NaZnN (space group P63/mmc) by r2SCAN -> volumetric mass density 4.20 g/cc, ΔE vs. competing phases 5 meV/atom, energy of cohesion 2.55 eV atom⁻¹, DOS(E<sub>F</sub>) 0.00 per eV per atom
CuCoF6 (space group C2) by r²SCAN+U -> volumetric mass density 4.58 g/cc
AlSiCN (space group Pmc2<sub>1</sub>, No. 26) by r2SCAN -> volumetric mass density 3.24 g/cc, ΔE vs. competing phases 34 meV/atom, energy of cohesion 6.10 eV atom⁻¹
Na6PdI8 (space group C2/m) by r²SCAN+rVV10 -> volumetric mass density 4.12 g/cc, ΔE vs. competing phases 67 meV/atom, energy of cohesion 2.69 eV atom⁻¹
LiBaCa9Al (space group I-4m2) by r2SCAN -> volumetric mass density 1.86 g/cc, energy of cohesion 2.19 eV atom⁻¹, DOS(E<sub>F</sub>) 1.04 per eV per atom
C15 GdCo<sub>2</sub> by r2SCAN -> volumetric mass density 9.75 g/cc, ΔE vs. competing phases -13 meV/atom, energy of cohesion 4.57 eV atom⁻¹, DOS(E<sub>F</sub>) 1.01 per eV per atom; vs measured: density 9.7 g/cm³ (Laves phase)
Ba<sub>2</sub>ScVO<sub>6</sub> (space group Fm-3m, No. 225) by r²SCAN+rVV10 -> volumetric mass density 6.00 g/cc, ΔE vs. competing phases 59 meV/atom, energy of cohesion 6.37 eV atom⁻¹
Nb<sub>5</sub>Si<sub>3</sub>C (space group P6<sub>3</sub>/mcm, No. 193) by r2SCAN -> volumetric mass density 7.05 g/cc, ΔE vs. competing phases 0 meV/atom, energy of cohesion 6.70 eV atom⁻¹, DOS(E<sub>F</sub>) 0.48 per eV per atom
NaPF6 (space group Fm-3m) by PBE -> volumetric mass density 2.23 g/cc, ΔE vs. competing phases -107 meV/atom, energy of cohesion 4.16 eV atom⁻¹; vs measured: density 2.369 g/cm³ (298 K)
LiBeSb (space group F-43m) by r2SCAN -> volumetric mass density 4.48 g/cc
zinc chromate(VI) (ZnCrO<sub>4</sub>) (space group Cmcm, No. 63) by r2SCAN -> volumetric mass density 4.21 g/cc, ΔE vs. competing phases -51 meV/atom, energy of cohesion 4.49 eV atom⁻¹
K<sub>2</sub>Te<sub>5</sub> (space group Cmcm, No. 63) by r²SCAN+rVV10 -> volumetric mass density 4.63 g/cc, ΔE vs. competing phases -4 meV/atom, energy of cohesion 2.67 eV atom⁻¹